DFT results

MgWF₆ in R3̄, no. 148 by r2SCAN+U => bulk modulus B 22 GPa